Calculated properties

BaTiO3 (Pm), neutral Ba interstitial, 30-atom cell by PBE → maximum change in position of a host atom 1.224 Å
monoclinic ordered Ge0.5Si2.5N4 (Pm), neutral Si_i center, 28-atom cell by PBE → maximum change in position of a host atom 0.267 Å
cubic ordered Mg0.25Zn0.75O (Pm-3m), neutral Li_i center, 32-atom cell by r2SCAN → maximum change in position of a host atom 0.319 Å
tetragonal ZrCuSiP (P4/nmm), neutral P_i center, 32-atom cell by PBEsol → maximum change in position of a host atom 2.055 Å
hexagonal strontium copper phosphide SrCuP (P6_3/mmc), neutral Cu_i center, 24-atom cell by PBEsol → maximum change in position of a host atom 0.436 Å
Hf3ZrO8 (Pmm2), neutral O vacancy (site 3 of 6), 24-atom cell by r2SCAN → maximum change in position of a host atom 0.090 Å
2H graphite (C), neutral H_i center, 48-atom cell by rVV10 → maximum change in position of a host atom 0.282 Å
Mg2CdZn3O6 (P3m1), neutral Mg interstitial, 36-atom cell by PBE → maximum change in position of a host atom 2.389 Å
Ga5As4Sb (Cm), neutral Ga interstitial, 30-atom cell by LDA → maximum change in position of a host atom 0.149 Å
3R-ScCuO2, neutral Li_i center, 28-atom cell by PBEsol → maximum change in position of a host atom 0.478 Å
trigonal ordered W0.5Mo0.5S1.25Se0.75 (P3m1), neutral W_i center, 48-atom cell by r2SCAN+rVV10 → maximum change in position of a host atom 3.177 Å
Cu3Au-type MnZn3, neutral H_i center, 32-atom cell by PBE (remark: not the ground state) → maximum change in position of a host atom 0.120 Å
monoclinic strontium titanium oxide SrTiO3 (Pm), neutral O_i center, 30-atom cell by PBEsol → maximum change in position of a host atom 0.693 Å
fcc Ti, neutral B_i center, 27-atom cell by r2SCAN → maximum change in position of a host atom 0.122 Å
HfZrNb2O8 (I-42m), neutral O vacancy (4-fold site), 24-atom cell by PBEsol → maximum change in position of a host atom 0.419 Å
spinel CdAl2Se4, neutral Al_i center, 28-atom cell by PBEsol → maximum change in position of a host atom 1.869 Å